First-principles data

1. SiCl2 on partially silylated alpha-cristobalite SiO2(101) with 2.4 OSiMe3 and 2.4 OH per nm², undissociated, 0.61 molecules/nm²: r²SCAN+rVV10 (remark: distant slab atoms move, so it may depend on the cell's size; one of several forms of this termination; at best metastable, as a reacted form is lower in r2SCAN+rVV10) shortest bond from adsorbate Si to surface O 2.03 Å, shortest hydrogen bond (O-H···Cl, from the surface's H to the acceptor) 2.50 Å, largest change in Si-Cl bond length on adsorption 0.076 Å